Simulation summary

HSE06 predicts that the tantalum–aluminum complex (TaHf–AlHf) in ordered Hf0.5Zr0.5O2 (Pc) (polar orthorhombic phase, Hf and Zr in alternate (001) planes, charge +1, spin 1/2, about C1 symmetry, nucleus: Hf with 7 O at 2.05 to 2.27 Å, 3.72 Å from the atom with the most spin) has a N↑ − N↓ in the atom's Voronoi cell of -0.001 electrons and an atomic d spin population ρ_d (PAW sphere) of -0.001 electrons.
DD-PBE0 on HSE06 geometries gives Pt on Si's site next to interstitial Li in diamond cubic Si (Fd-3m) (charge 0, spin 1/2, about C1 symmetry, nucleus: Si with 4 Si at 2.34 to 2.36 Å, 3.81 Å from the atom with the most spin) (remark: the ground state is unsure) a N↑ − N↓ in the atom's Voronoi cell of 0.031 electrons.
HSE06 predicts that substitutional calcium on the silicon site (CaSi) in 4H-SiC (4H polytype, charge -1, spin 1/2, on the quasi-cubic site of Si, about Cs symmetry, nucleus: Si with 4 C at 1.87 to 1.89 Å, 3.21 Å from the atom with the most spin) has a N↑ − N↓ in the atom's Voronoi cell of 0.000 electrons and a s-orbital spin population in the atom's PAW sphere of 0.001 electrons.
r2SCAN on HSE06 geometries predicts that substitutional technetium on the tin site (TcSn) in rutile SnO2 (P42/mnm) (charge 0, spin 3/2, about D2h symmetry, nucleus: Sn with 6 O at 2.06 to 2.07 Å, 3.71 Å from the atom with the most spin, mean of 4 alike, the lower in isotropic coupling's size of 2 such) has a N↑ − N↓ in the atom's Voronoi cell of 0.004 electrons.
r2SCAN on HSE06 geometries predicts that a carbon-vacancy complex (VGe–CGe) in diamond-cubic Ge (at the measured lattice, charge -1, spin 1/2, about Cs symmetry, nucleus: Ge with 4 Ge at 2.45 to 2.46 Å, 5.81 Å from the atom with the most spin) (remark: sensitive to the k-mesh) has a N↑ − N↓ in the atom's Voronoi cell of 0.012 electrons.
DD-PBE0 on HSE06 geometries gives the carbon–carbon complex (CO–CO) in ferroelectric orthorhombic HfO2 (charge +1, spin 1/2, on the O site with 4 Hf at a mean 2.18 Å and the O site with 4 Hf at a mean 2.18 Å, about C1 symmetry, nucleus: Hf with 5 O at 2.03 to 2.22 Å and 2 C at 2.23 to 2.26 Å, 2.23 Å from the atom with the most spin) (remark: the electron may be partly the host's own) a N↑ − N↓ in the atom's Voronoi cell of 0.120 electrons.
DD-PBE0 on HSE06 geometries predicts that the germanium–boron complex (GeSi–BSi) in beta-Si3N4 (P63/m) (charge 0, spin 1/2, about Cs symmetry, nucleus: Si with 4 N at 1.70 to 1.81 Å, 1.81 Å from the atom with the most spin) has a N↑ − N↓ in the atom's Voronoi cell of 0.002 electrons.
r2SCAN on HSE06 geometries predicts that substitutional zinc on the silicon site (ZnSi) in zinc-blende Si0.5Ge0.5 (an ordered alloy, charge 0, spin 1, about C3v symmetry, nucleus: Ge with 4 Si at 2.40 to 2.41 Å, 3.91 Å from the atom with the most spin, mean of 6 alike) (remark: probably depends on the cell's size) has a N↑ − N↓ in the atom's Voronoi cell of 0.026 electrons.
PBEsol on HSE06 geometries predicts that substitutional mercury on the aluminum site (HgAl) in wurtzite AlN (charge +1, spin 1, about Cs symmetry, nucleus: Hg with 4 N at 2.11 to 2.26 Å, part of the defect, 2.26 Å from the atom with the most spin) has a N↑ − N↓ in the atom's Voronoi cell of 0.199 electrons.
r2SCAN on HSE06 geometries predicts that the aluminum–aluminum complex (AlSi–AlSi) in HfSiO4 (I41/amd) (charge -1, spin 1/2, about Cs symmetry, nucleus: Hf with 8 O at 2.07 to 2.32 Å, 2.19 Å from the atom with the most spin) (remark: this charge is never the stable one) has a N↑ − N↓ in the atom's Voronoi cell of -0.012 electrons.
r2SCAN on HSE06 geometries predicts that the silicon–chlorine complex (SiAl–ClO) in alpha-Al2O3 (charge -1, spin 1/2, about C1 symmetry, nucleus: Cl with 3 Al at 2.13 to 2.22 Å, part of the defect, 2.71 Å from the atom with the most spin) has a N↑ − N↓ in the atom's Voronoi cell of 0.073 electrons.
PBEsol on HSE06 geometries gives interstitial W in zinc-blende GaAs (F-43m) (charge +3, spin 3/2, about Td symmetry, nucleus: Ga with 4 As at 2.37 to 2.53 Å and 1 W at 2.69 Å, 2.69 Å from the atom with the most spin, mean of 4 alike) a N↑ − N↓ in the atom's Voronoi cell of 0.046 electrons.
DD-PBE0 on HSE06 geometries predicts that the vacancy–gallium complex (VO–GaZr) in monoclinic ZrO2 (P21/c) (charge +2, spin 1/2, on the O site with 3 Zr at a mean 2.09 Å, about C1 symmetry, nucleus: Ga with 5 O at 1.92 to 2.03 Å, part of the defect, 1.97 Å from the atom with the most spin) has a N↑ − N↓ in the atom's Voronoi cell of -0.009 electrons.